Q: What does r2SCAN + SOC give for hexagonal LaNi<sub>2</sub>Pt<sub>3</sub> (No. 191)?
A: The magnetic anisotropy constant is -1.34 MJ/m³ and the magnetic anisotropy energy is -0.42 meV per magnetic atom.

Task: estimate the r2SCAN + SOC result for tetragonal Ni<sub>5</sub>Cu<sub>2</sub>Zn (No. 139).
Answer: magnetic anisotropy constant -0.19 MJ/m³ and magnetic anisotropy energy -0.021 meV per magnetic atom